Simulation summary

Calculations on Hf3Co3Ge2Si in P-6 with DFT (PBEsol) (remark: doubtful) yield a magnetization M of 0.0 Bohr magnetons per atom.
With DFT-LDA, we obtain for VNbSe4 in P-6m2 (+0.8% biaxial strain in the (0001) plane) a magnetization M of 0.1 Bohr magnetons per atom.
With PBE+U, we obtain for MnS in R-3m (-3.6% biaxial strain in the (0001) plane) a magnetization M of 0.0 Bohr magnetons per atom.
Calculations on VBr2 in P-3m1, No. 164 with LDA (VWN) (remark: not the ground state) yield a magnetization M of 1.0 Bohr magnetons per atom.
With DFT (PBE), we obtain for Fe3Co2Ni in Cmmm, No. 65 (+3% equibiaxial strain in (001), other strain components zero) a magnetization M of 2.1 Bohr magnetons per atom.
Calculations on Sb2TiFeO6 in Pmm2 with LDA+U (remark: not the ground state) yield a magnetization M of 0.4 Bohr magnetons per atom.
With DFT (PBEsol), we obtain for NiAgCu2 in R-3m a magnetization M of 0.0 Bohr magnetons per atom.
With DFT (PBEsol), we obtain for CoAgCu2 in P6/mmm a magnetization M of 0.4 Bohr magnetons per atom.
Calculations on Heusler Co2FeIn in Fm-3m, No. 225 with DFT (PBE) yield a magnetization M of 1.3 Bohr magnetons per atom.
Calculations on MnAs in Pnma, No. 62 (-1.5% equibiaxial strain in (001), other strain components zero) with DFT-LDA yield a magnetization M of 0.8 Bohr magnetons per atom. In the lab, unstrained MnAs (NiAs type, P63/mmc) shows a saturation moment per atom of 1.7 μB (0 K).
Calculations on FeCo2NiB4 in Amm2, No. 38 (+2.4% strain along the [001] axis, no transverse cell relaxation) with DFT (PBEsol) yield a magnetization M of 0.0 Bohr magnetons per atom.
Calculations on ordered MnSe0.5Te0.5 in R3m, No. 160 (AFM stacking of FM (10-10) layers) with DFT (PBEsol) yield a magnetization M of 0.0 Bohr magnetons per atom.
With DFT (PBEsol), we obtain for CrFeB2 in Pmc21, No. 26 a magnetization M of 0.5 Bohr magnetons per atom.
With DFT (r2SCAN), we obtain for NbCrSe2 in P-6m2, No. 187 (under biaxial strain of +2% in the (10-10) plane) (remark: not the ground state) a magnetization M of 1.1 Bohr magnetons per atom.
Calculations on zincochromite (ZnCr2O4) with LDA+U (remark: not the ground state) yield a magnetization M of 0.9 Bohr magnetons per atom.
With DFT-LDA, we obtain for NbMnSi in P-62m, No. 189 (remark: doubtful: a missing or small moment may come from starting with too little spin, or none) a magnetization M of 0.0 Bohr magnetons per atom.
With PBE+U, we obtain for PbFe2F8 in I422, No. 97 a magnetization M of 0.0 Bohr magnetons per atom.
Calculations on MnFeCo in P3m1, No. 156 (+1.6% axial strain in the [11-20] direction) with vdW-DF-cx (remark: doubtful) yield a magnetization M of 0.1 Bohr magnetons per atom.
Calculations on WCrP2Br2 in P-6m2, No. 187 (in the unit cell of WMoP2Br2) with DFT-LDA yield a magnetization M of 0.3 Bohr magnetons per atom.
Calculations on Gd3Ni7P4 in C2/m, No. 12 with PBE+U yield a magnetization M of 1.5 Bohr magnetons per atom.
With DFT (r2SCAN), we obtain for HfNbTi2O8 in Cmm2 (at 2.5 GPa) a magnetization M of 0.1 Bohr magnetons per atom.
With DFT (PBEsol), we obtain for KFeF3 in P4/mmm, No. 123 a magnetization M of 0.0 Bohr magnetons per atom.
Calculations on BaSrTiRuO6 in P4mm (-2.25% biaxial strain in the (110) plane) with LAK (remark: doubtful) yield a magnetization M of 0.2 Bohr magnetons per atom.
Calculations on NaGdO2 in I41/amd, No. 141 (+3% equibiaxial strain in (001), other strain components zero) with DFT (PBE) yield a magnetization M of 1.8 Bohr magnetons per atom.